## monoclinic GeO6Pd2 in C2/m, monoclinic, ultrathin sheet, 3 layers
rVV10 results
CBM depth below vacuum: 6.8 eV

## hexagonal Sb6Ti6Zr in P6/mmm, hexagonal
PET-MAD-S 1.6 (machine-learned potential) results
VRH shear modulus G: 63.02 GPa
Young's modulus (Voigt–Reuss–Hill average): 155.4 GPa
elastic stiffness constant C11: 185.5 GPa
elastic stiffness constant C12: 69.89 GPa
elastic stiffness constant C13: 38.07 GPa
elastic stiffness constant C33: 211.4 GPa

## YNi2Al2 in I4/mmm, (100) surface, 3.9 Å film
DFT (PBEsol) results
density of states N(E) averaged over approximately EF ± 0.2 eV: 1.098 states/eV per atom

## Zr3Ru2Si4 in C2/m, neutral Si vacancy (9-fold site), 27-atom cell
DFT (r2SCAN) results
average nearest-neighbor outward relaxation at the defect site: -0.026 Å
maximum atomic displacement in the host lattice: 0.202 Å

## MoSi7C8 in I-4m2, Sb substituting for Si (site 1 of 2), 1 in 14
DFT (r2SCAN) results
unit cell dimension a: 6.319 Å
cell parameter along the c axis: 8.922 Å
average of the 4 shortest interatomic distances from the doping site: 2.091 Å
relative variation of the volume per atom: 2.732 %

## orthorhombic P2SSbSc4 in Cmmm, orthorhombic
hybrid DFT (HSE06) results
E_f: -1.6 eV atom⁻¹

## Heusler Co2FeGa, Mn dopant on a Fe site, 1 in 8
DFT (r2SCAN) results
unit cell dimension a: 5.675 Å
average of the 8 shortest interatomic distances from the doping site: 2.484 Å
relative variation of the volume per atom: 0.212 %

## triclinic Pb7S2Se3Te2 in P-1, triclinic, I dopant on a Se site (site 1 of 2), 1 in 6
DFT (PBEsol) results
substitution energy E_sub: 0.3 eV

## stannite-type Cu2GeTe4Zn, Si dopant on a Ge site, 1 in 4
DFT (r2SCAN) results
substitution energy E_sub: 0.0 eV

## Y6InTe5 in C2/m, neutral Te vacancy (site 1 of 3), 36-atom cell
DFT (PBEsol) results
density of states N(E) averaged over approximately EF ± 0.4 eV: 0.448 states/eV per atom

## tetragonal Ba2IrO4 in I4/mmm, tetragonal, Cd dopant on an Ir site, 1 in 5
SOGGA results
density of states N(E) averaged over approximately EF ± 0.4 eV: 0.474 states/eV per atom

## orthorhombic CrGa2Sb2 (010) surface in Ibam, orthorhombic, 11.7 Å film
DFT (LDA) results
remark: doubtful
spin polarization ratio near the Fermi energy: 39.77 %

## orthorhombic GeS2 in Fdd2, orthorhombic, C dopant on a S site (site 1 of 3), 1 in 24
DFT (r2SCAN) results
substitution energy E_sub: 4.7 eV

## cubic IrMn3 (111) surface in Pm-3m, cubic, 4.1 Å film
DFT (r2SCAN) results
remark: doubtful
surface energy: 1.5 J m⁻²

## orthorhombic N2SiZn, Ru dopant on a Zn site, 25% Ru
PBEsol+DMFT results
largest local d moment surviving at long times in the paramagnet: 1.730 μ_B
max. instantaneous d moment: 2.026 μ_B

## orthorhombic AlCr (110) surface in Imma, orthorhombic, 11.0 Å film
DFT (PBEsol) results
remark: doubtful
surface energy: 2.5 J m⁻²